DFT results

According to r2SCAN on HSE06 geometries, In on Si's site next to Se on Si's site in diamond cubic Si (Fd-3m) (charge 0, spin 1/2, about C3v symmetry) (remark: probably depends on the cell's size) has a total spin population on the In atoms of 0.02 electrons, a total spin population on the Se atoms of 0.03 electrons and a total spin population on the Si atoms of 0.96 electrons.